Computed values

Cu4MnTe4 (space group C2/m) by DFT (r2SCAN) → formation energy -0.15 eV atom⁻¹
Fe7Ge5O18 (space group No. 1) by r2SCAN+U+rVV10 → formation energy -1.75 eV atom⁻¹
iron(II) orthosilicate (space group No. 62) by r2SCANh → formation energy -2.18 eV atom⁻¹; vs lab value: formation enthalpy -1438 kJ/mol (fayalite, 298.15 K)
BaMg3GeN4 (space group No. 8) by r2SCANh → formation energy -0.80 eV atom⁻¹
MgScAlO4 (space group No. 160) by hybrid DFT (HSE06) → formation energy -3.23 eV atom⁻¹
KNaEuNbO5 (space group No. 129) by DFT (r2SCAN) → formation energy -2.77 eV atom⁻¹
CdInSbTe (space group R3m) by HSEsol → formation energy -0.35 eV atom⁻¹
BaMg2Se3 (space group No. 71) by r2SCAN+rVV10 → formation energy -1.75 eV atom⁻¹
HfTiIr (space group No. 107) by DFT (r2SCAN) → formation energy -0.71 eV atom⁻¹
Ca3ZnO (space group Imma) by DFT (r2SCAN) → formation energy -1.34 eV atom⁻¹
Zr2PdSb3 (space group No. 115) by rev-vdW-DF2 → formation energy -0.62 eV atom⁻¹
marcasite-type FeP2 (space group Pnnm) by r2SCAN+rVV10 → formation energy -0.46 eV atom⁻¹; vs lab value: formation enthalpy -46 kcal/mol (298 K)